We ran r2SCAN on Zn diffusion by exchange with a vacancy in hafnium carbide (HfC) in Fm-3m, #225 (replacing hafnium, with a hafnium-site vacancy as its partner) and found that its Bader charge of Zn in the lowest-energy configuration is 0.67 e, its Zn magnetic moment in the lowest-energy configuration is 0 μB, its ΔV_rel (ground state) is -5.0 Å^3 and its nearest zinc-carbon separation in the lowest-energy state is 2.19 Å.